When the Hf(Nb) defect in Nb₂CSi [P6₃/mmc] (1 in 16) is calculated with r²SCAN, the unit-cell parameter a is 3.229 Å, the lattice parameter c is 12.40 Å, the mean distance between the dopant and its 3 nearest neighbours is 2.245 Å and the relative change in volume per atom is 0.602 %.
When the (1 0 0) facet of CaRu₄Ge₆ [I4̄2m] (9.7 Å film) is calculated with vdW-DF3-opt1, the WF is 4.31 eV.
When the (112̄0) facet of W₄C₃ [R3̄m] (7.5 Å film) is calculated with TM, the average DOS within approximately ±0.2 eV of the Fermi level is 0.472 states/eV per atom.
When FeB [Cmcm] is calculated with PBEsol+DMFT, the largest long-lived d-shell local moment in the paramagnetic state is 0.985 μB and the max. instantaneous d moment is 1.927 μB.
When CaMgAu₂ [P4/mmm] is calculated with GGA-PBEsol (remark: without LO-TO splitting), the top zone-centre optical mode is 244 cm^-1.
We ran HSE on CsI2 [C2/m] and found that its ΔE_f is -1.25 eV per atom.
We ran GGA-PBEsol on the (112̄0) facet of YPdAs [P6₃mc] (8.6 Å film) and found that its E_vac − E_VBM is 3.95 eV.
When the (1 0 0) facet of Sc₄GeO₈ [C2/m] (15.1 Å film) is calculated with r²SCAN, the E_vac − E_CBM is 4.76 eV.